Simulation summary

transition-state theory on r2SCAN+rVV10 gives the reaction O-H* + MoO2Cl2 → O-MoO2Cl* + HCl at a full inhibitor layer of butylphosphonic acid (bound by BuPO3H2 → PC4H10O3* + H*; 2.8 per nm²), less one molecule per cell, on wurtzite-type CoO(0001) surface with a bridging OH coverage of 5.7 nm⁻² (model of the native oxide of Co) (A = 1.40 nm², P = 10 Pa) (remark: not checked against measurements; with estimated vibrations) a Arrhenius activation energy of the reaction from the adsorbed state (400 °C) of 0.75 eV, a log10 of the prefactor of the reaction from the adsorbed state in s⁻¹ (400 °C) of 12.4, a log10 of the rate constant of the reaction from the adsorbed state in s⁻¹ (400 °C) of 6.8, a log10 of the reverse rate constant in s⁻¹ (400 °C) of 11.5 and a log10 of the reaction probability per collision (400 °C) of 0.0. transition-state theory on r2SCAN+rVV10 predicts that the reaction Ru(C6H6)(chd) → Ru(C6H6)* + chd (Ru(C6H6)(chd) = (benzene)(1,3-cyclohexadiene)ruthenium) on hydroxylated ZrO2(-111) in the monoclinic phase, with 4.5 bridging OH/nm² (A = 1.33 nm², P = 10 Pa) (remark: this method missed its lab check on sticking probabilities; a lower path may exist) has a Arrhenius activation energy of the reaction from the adsorbed state (250 °C) of 2.07 eV, a log10 of the prefactor of the reaction from the adsorbed state in s⁻¹ (250 °C) of 12.8, a log10 of the rate constant of the reaction from the adsorbed state in s⁻¹ (250 °C) of -7.1, a log10 of the reverse rate constant in s⁻¹ (250 °C) of 6.5 and a log10 of the reaction probability per collision (250 °C) of -16.8. transition-state theory on rev-vdW-DF2//r2SCAN+rVV10 gives the reaction N-H* + RuO4 → N-RuO3(OH)* (with one of the surface's N pulled off it and onto the Ru in the product's settled form) on monoclinic HfO2(001) after amination to coverages of 3.8 nm⁻² bridging NH2 and 3.8 nm⁻² bridging OH (A = 1.06 nm², P = 10 Pa) (remark: this method missed its lab check on sticking probabilities; includes a rearrangement of the surface; the slab has a lower form) a Arrhenius activation energy of the reaction from the adsorbed state (250 °C) of 1.43 eV, a log10 of the rate constant of the reaction from the adsorbed state in s⁻¹ (250 °C) of 0.3 and a log10 of the forward rate per site in s⁻¹, ignoring the reverse reaction (250 °C) of -7.2. transition-state theory on r2SCAN+rVV10 predicts that the reaction MoO2Cl2 → MoO2Cl* + Cl* at a full inhibitor layer of (dimethylamino)trimethylsilane (bound by SiMe3(NMe2) + H* → SiC3H9* + C2H7N; 2.8 per nm²) on wurtzite ZnO(0001) surface hydroxylated with 5.6 OH/nm² at bridging sites (A = 1.44 nm², P = 10 Pa) (remark: not checked against measurements; from a constrained structure, not a true saddle; the polar slab has an unscreened field; the top may be a constrained point on the way into the layer; with estimated vibrations) has a Arrhenius activation energy of the reaction from the adsorbed state (400 °C) of 0.46 eV, a log10 of the prefactor of the reaction from the adsorbed state in s⁻¹ (400 °C) of 11.2, a log10 of the rate constant of the reaction from the adsorbed state in s⁻¹ (400 °C) of 7.7 and a log10 of the forward rate per site in s⁻¹, ignoring the reverse reaction (400 °C) of -3.5. transition-state theory on optB88-vdW//r2SCAN+rVV10 predicts that the reaction RuCpEt(CO)2 → Ru(C5H5)(CO)2* + Et* (RuCpEt(CO)2 = dicarbonyl(cyclopentadienyl)(ethyl)ruthenium) at a full inhibitor layer of bis(dimethylamino)dimethylsilane (bound by SiMe2(NMe2)2 → SiC4H12N* + C2H6N*; 1.1 per nm²) on clean (100)-oriented TiN surface (A = 1.78 nm², P = 10 Pa) (remark: not checked against measurements; its electronic state is in doubt; other bonds change too; the inhibitors move aside, over an unknown barrier; with estimated vibrations) has a Arrhenius activation energy of the reaction from the adsorbed state (250 °C) of 1.61 eV, a log10 of the rate constant of the reaction from the adsorbed state in s⁻¹ (250 °C) of -0.6, a log10 of the reverse rate constant in s⁻¹ (250 °C) of 4.1 and a log10 of the forward rate per site in s⁻¹, ignoring the reverse reaction (250 °C) of -6.0. transition-state theory on rev-vdW-DF2//r2SCAN+rVV10 gives the reaction O-H* + RuCpEt(CO)2 → O-RuEt(CO)2* + CpH (RuCpEt(CO)2 = dicarbonyl(cyclopentadienyl)(ethyl)ruthenium) at a full inhibitor layer of acetic acid (bound by AcOH + OH* → C2H3O2* + H2O; 3.4 per nm²) on amorphous SiO2 with 4.1 OH per nm² (1.45 nm² cell, gas at 10 Pa) (remark: not checked against measurements; one patch of a glass that a learned potential made; the slab has a lower form; with estimated vibrations) a Arrhenius activation energy of the reaction from the adsorbed state (250 °C) of 2.38 eV, a log10 of the rate constant of the reaction from the adsorbed state in s⁻¹ (250 °C) of -10.9, a log10 of the reverse rate constant in s⁻¹ (250 °C) of 3.6 and a log10 of the reaction probability per collision (250 °C) of -23.7. transition-state theory on rev-vdW-DF2//r2SCAN+rVV10 predicts that the reaction SiMe2Cl2 → SiC2H6Cl* + Cl* (SiMe2Cl2 = dichlorodimethylsilane) on clean (111) facet of Cu (A = 0.88 nm², P = 10 Pa) (remark: this method missed its lab check on sticking probabilities) has a Arrhenius activation energy of the reaction from the adsorbed state (250 °C) of 0.90 eV, a log10 of the rate constant of the reaction from the adsorbed state in s⁻¹ (250 °C) of 3.8, a log10 of the reverse rate constant in s⁻¹ (250 °C) of 0.8 and a log10 of the forward rate per site in s⁻¹, ignoring the reverse reaction (250 °C) of -5.0. transition-state theory on optB88-vdW//r2SCAN+rVV10 gives the reaction MoH2(PhEt)* + H2 → MoH3(PhEt·H)* on Si(100)-(2×1), with one H on each dimer atom, carrying the product of Mo(PhEt)2 → Mo(PhEt)* + PhEt (with further changes of bonds) (A = 1.18 nm², P = 10 Pa) (remark: not checked against measurements; a lower path may exist; the precursor's own reaction is doubtful) a Arrhenius activation energy of the reaction from the adsorbed state (250 °C) of 1.61 eV, a log10 of the rate constant of the reaction from the adsorbed state in s⁻¹ (250 °C) of -5.0, a log10 of the reverse rate constant in s⁻¹ (250 °C) of 3.3 and a log10 of the forward rate per site in s⁻¹, ignoring the reverse reaction (250 °C) of -13.0. transition-state theory on rev-vdW-DF2//r2SCAN+rVV10 gives the reaction HfCp(NMe2)3 → C11H22HfN3* + H* (by C-H scission; HfCp(NMe2)3 = (cyclopentadienyl)tris(dimethylamido)hafnium) at a full inhibitor layer of (dimethylamino)trimethylsilane (bound by SiMe3(NMe2) → SiC5H14N* + ½ H2; 1.9 per nm²) on clean (0001) facet of Ru (A = 1.57 nm², P = 10 Pa) (remark: not checked against measurements; an unconfirmed saddle; the inhibitors move aside, over an unknown barrier; with estimated vibrations) a Arrhenius activation energy of the reaction from the adsorbed state (250 °C) of 1.07 eV and a log10 of the rate constant of the reaction from the adsorbed state in s⁻¹ (250 °C) of -1.9. transition-state theory on rev-vdW-DF2//r2SCAN+rVV10 gives the reaction Al(iBu)3 → C12H26Al* + H* (by C-H scission; Al(iBu)3 = triisobutylaluminium) at a full inhibitor layer of butanethiol (bound by BuSH → C4H9S* + ½ H2; 5.9 per nm²), less one molecule per cell, on clean (110) facet of Mo (A = 1.54 nm², P = 10 Pa) (remark: not checked against measurements; an unconfirmed saddle; with estimated vibrations) a Arrhenius activation energy of the reaction from the adsorbed state (250 °C) of 1.34 eV, a log10 of the rate constant of the reaction from the adsorbed state in s⁻¹ (250 °C) of -1.0, a log10 of the reverse rate constant in s⁻¹ (250 °C) of 6.2 and a log10 of the reaction probability per collision (250 °C) of -15.3. transition-state theory on rev-vdW-DF2//r2SCAN+rVV10 gives the reaction [C6H6N]* + HfCl4 → Cl* + [C6H6N]HfCl3 at a full inhibitor layer of aniline (bound by aniline → C6H6N* + ½ H2; 3.5 per nm²) on W(110), with half a layer of O in threefold hollows (2×1) (1.70 nm² cell, gas at 10 Pa) (remark: not checked against measurements; from a constrained structure, not a true saddle; the top may be a constrained point on the way into the layer; with estimated vibrations) a Arrhenius activation energy of the reaction from the adsorbed state (250 °C) of 1.61 eV, a log10 of the rate constant of the reaction from the adsorbed state in s⁻¹ (250 °C) of -2.8 and a log10 of the reaction probability per collision (250 °C) of -17.1. transition-state theory on HSE06-D3(BJ)//r2SCAN+rVV10 gives the reaction Ru(dmbd)(CO)3 → Ru(dmbd)(CO)2* + CO (Ru(dmbd)(CO)3 = tricarbonyl(2,3-dimethylbutadiene)ruthenium) on β-Si3N4(0001) (surface coverage per nm²: 6.0 Cl, 6.0 NH) (A = 1.50 nm², P = 10 Pa) (remark: r2SCAN+rVV10 missed its lab check on sticking probabilities) a Arrhenius activation energy of the reaction from the adsorbed state (250 °C) of 1.64 eV, a log10 of the rate constant of the reaction from the adsorbed state in s⁻¹ (250 °C) of -2.2, a log10 of the reverse rate constant in s⁻¹ (250 °C) of 10.3 and a log10 of the reaction probability per collision (250 °C) of -16.0. transition-state theory on rev-vdW-DF2//r2SCAN+rVV10 gives the reaction Ru(dmpd)* + H2 → RuH* + Hdmpd on AlN(0001), with NH2 on three in four of the top Al atoms and NH3 on the rest, carrying the product of N-H* + Ru(dmpd)2 → N-Ru(dmpd)* + Hdmpd (1.00 nm² cell, gas at 10 Pa) (remark: not checked against measurements; the polar slab has an unscreened field; the precursor's own reaction is doubtful; the reference surface relaxed to a lower form; the saddle may be that of another motion) a Arrhenius activation energy of the reaction from the adsorbed state (250 °C) of 1.44 eV, a log10 of the rate constant of the reaction from the adsorbed state in s⁻¹ (250 °C) of -1.4, a log10 of the reverse rate constant in s⁻¹ (250 °C) of 7.5 and a log10 of the forward rate per site in s⁻¹, ignoring the reverse reaction (250 °C) of -8.0. transition-state theory on optB88-vdW//r2SCAN+rVV10 predicts that the reaction HfCl4 → HfCl3* + Cl* at a full inhibitor layer of aniline (bound by aniline → aniline*; 1.3 per nm²) on clean (111) facet of Ir (A = 1.59 nm², P = 10 Pa) (remark: not checked against measurements; with estimated vibrations) has a Arrhenius activation energy of the reaction from the adsorbed state (250 °C) of 0.39 eV, a log10 of the rate constant of the reaction from the adsorbed state in s⁻¹ (250 °C) of 9.3, a log10 of the reverse rate constant in s⁻¹ (250 °C) of 8.2 and a log10 of the forward rate per site in s⁻¹, ignoring the reverse reaction (250 °C) of 4.1. transition-state theory on optB88-vdW//r2SCAN+rVV10 predicts that the reaction HfCl4 → HfCl3* + Cl* at a full inhibitor layer of butylphosphonic acid (bound by BuPO3H2 → PC4H10O3* + ½ H2; 5.4 per nm²), less one molecule per cell, on clean (0001) facet of Co (A = 1.47 nm², P = 10 Pa) (remark: not checked against measurements; from a constrained structure, not a true saddle; the inhibitors move aside, over an unknown barrier; the top may be a constrained point on the way into the layer; with estimated vibrations) has a Arrhenius activation energy of the reaction from the adsorbed state (250 °C) of 0.37 eV, a log10 of the rate constant of the reaction from the adsorbed state in s⁻¹ (250 °C) of 8.9, a log10 of the reverse rate constant in s⁻¹ (250 °C) of 9.5 and a log10 of the forward rate per site in s⁻¹, ignoring the reverse reaction (250 °C) of 2.5. transition-state theory on rev-vdW-DF2//r2SCAN+rVV10 predicts that the reaction Ru(dmbd)(CO)3 → Ru(dmbd)(CO)2* + CO (Ru(dmbd)(CO)3 = tricarbonyl(2,3-dimethylbutadiene)ruthenium) on hydroxylated hexagonal La2O3(0001), with 10.0 OH per nm² (1.20 nm² cell, gas at 10 Pa) (remark: this method missed its lab check on sticking probabilities; a lower path may exist; the slab has a lower form; the surface has many forms, and lower ones may exist) has a Arrhenius activation energy of the reaction from the adsorbed state (250 °C) of 1.38 eV, a log10 of the rate constant of the reaction from the adsorbed state in s⁻¹ (250 °C) of -0.8, a log10 of the reverse rate constant in s⁻¹ (250 °C) of 5.6 and a log10 of the reaction probability per collision (250 °C) of -13.6. transition-state theory on HSE06-D3(BJ)//r2SCAN+rVV10 gives the reaction [C4H10O3P]* + Ru(tmm)(CO)3 → [C4H10O3P]Ru(tmm)(CO)2* + CO (Ru(tmm)(CO)3 = tricarbonyl(trimethylenemethane)ruthenium) at a full inhibitor layer of butylphosphonic acid (bound by BuPO3H2 + OH* → PC4H10O3* + H2O; 3.4 per nm²), less one molecule per cell, on amorphous MoO3, OH coverage 4.1 nm⁻² (native MoOx model) (A = 1.46 nm², P = 10 Pa) (remark: not checked against measurements; a structure isn't fully relaxed; from a constrained structure, not a true saddle; its electronic state is in doubt; may be too low, as electrons probably enter the slab's coarsely sampled conduction band; one patch of a glass that a learned potential made; the reference layer relaxed to a lower form; with estimated vibrations) a Arrhenius activation energy of the reaction from the adsorbed state (250 °C) of 2.00 eV, a log10 of the rate constant of the reaction from the adsorbed state in s⁻¹ (250 °C) of -6.1, a log10 of the reverse rate constant in s⁻¹ (250 °C) of 4.3 and a log10 of the reaction probability per collision (250 °C) of -19.0. transition-state theory on HSE06-D3(BJ)//r2SCAN+rVV10 predicts that the reaction Ru(tmm)(CO)3 → Ru(tmm)(CO)2* + CO (Ru(tmm)(CO)3 = tricarbonyl(trimethylenemethane)ruthenium) at a full inhibitor layer of (dimethylamino)trimethylsilane (bound by SiMe3(NMe2) → SiC4H12N* + CH3*; 0.9 per nm²) on clean amorphous Al2O3 (A = 1.11 nm², P = 10 Pa) (remark: not checked against measurements; an unconfirmed saddle; one patch of a glass that a learned potential made; with estimated vibrations) has a Arrhenius activation energy of the reaction from the adsorbed state (250 °C) of 1.73 eV, a log10 of the rate constant of the reaction from the adsorbed state in s⁻¹ (250 °C) of -3.7, a log10 of the reverse rate constant in s⁻¹ (250 °C) of 8.9 and a log10 of the reaction probability per collision (250 °C) of -12.6. transition-state theory on optB88-vdW//r2SCAN+rVV10 predicts that the reaction O-H* + Ru(EtCp)2 → O-Ru(EtCp)* + EtCpH (Ru(EtCp)2 = bis(ethylcyclopentadienyl)ruthenium) on hydroxylated rutile SnO2(110), with 4.7 terminal OH and 4.7 bridging OH per nm² (1.29 nm² cell, gas at 10 Pa) (remark: r2SCAN+rVV10 missed its lab check on sticking probabilities; an electron probably moves on adsorption; sensitive to the slab's thickness) has a Arrhenius activation energy of the reaction from the adsorbed state (250 °C) of 1.88 eV and a log10 of the rate constant of the reaction from the adsorbed state in s⁻¹ (250 °C) of -4.6. transition-state theory on r2SCAN+rVV10 gives the reaction Ru(tmm)(CO)3 → Ru(tmm)(CO)2* + CO (Ru(tmm)(CO)3 = tricarbonyl(trimethylenemethane)ruthenium) at a full inhibitor layer of 3-hexyne (bound by hexyne + H* → C6H11*; 2.7 per nm²), less one molecule per cell, on amorphous WO3 with 4.1 OH/nm² (model of the native oxide on W) (A = 1.46 nm², P = 10 Pa) (remark: not checked against measurements; from a constrained structure, not a true saddle; one patch of a glass that a learned potential made; with estimated vibrations) a Arrhenius activation energy of the reaction from the adsorbed state (250 °C) of 1.93 eV, a log10 of the prefactor of the reaction from the adsorbed state in s⁻¹ (250 °C) of 13.0, a log10 of the rate constant of the reaction from the adsorbed state in s⁻¹ (250 °C) of -5.6, a log10 of the reverse rate constant in s⁻¹ (250 °C) of 7.8 and a log10 of the reaction probability per collision (250 °C) of -17.3. transition-state theory on r2SCAN+rVV10 gives the reaction MoCl5 → MoCl4* + Cl* at a full inhibitor layer of butanethiol (bound by BuSH → C4H9S* + ½ H2; 7.0 per nm²), less one molecule per cell, on clean (111) facet of Rh (A = 0.99 nm², P = 10 Pa) (remark: not checked against measurements; an inhibitor lifts off the surface, over an unknown barrier; each molecule is taken to wait as the bound ion; from a constrained structure, not a true saddle; includes a rearrangement of the surface; r2SCAN+rVV10's magnetism here may be an artefact; the adsorbed precursor is ionized, so this holds only at about one per cell; the inhibitors move aside, over an unknown barrier; the reference layer relaxed to a lower form; the top may be a constrained point on the way into the layer; with estimated vibrations) a Arrhenius activation energy of the reaction from the adsorbed state (400 °C) of 3.11 eV, a log10 of the prefactor of the reaction from the adsorbed state in s⁻¹ (400 °C) of 12.2 and a log10 of the rate constant of the reaction from the adsorbed state in s⁻¹ (400 °C) of -11.1.